Computed values

With r2SCAN with HSE06 band edges, we obtain for a Re-for-Zr substitution (Re_Zr) in zirconium oxide (ZrO2) (P42/nmc) (remark: spin-orbit coupling matters here, and is left out; less sure for a partly filled d or f shell; the host's gap may be too narrow) a transition level above valence band (+3/+2) of 2.19 eV, a transition level below conduction band (+3/+2) of 3.52 eV, a transition level above valence band (+2/+1) of 2.60 eV, a transition level below conduction band (+2/+1) of 3.10 eV, a transition level above valence band (+1/0) of 3.89 eV and a transition level below conduction band (+1/0) of 1.82 eV.
Calculations on the reaction Hf(NEtMe)4 → Hf(NEtMe)3* + NEtMe* (Hf(NEtMe)4 = tetrakis(ethylmethylamido)hafnium) on bare a-Al2O3 (1.11 nm² cell) with r2SCAN+rVV10 (remark: an unconfirmed saddle; crowded by its periodic images; one patch of a glass that a learned potential made) yield a Hf-O distance at the transition state (a bond that the reaction forms) of 2.19 Å, a N-Al distance at the transition state (a bond that the reaction forms) of 1.87 Å, a Hf-N distance at the transition state (a bond that the reaction breaks) of 4.04 Å and a lower bound on the transition state's imaginary frequency of 87 cm-1.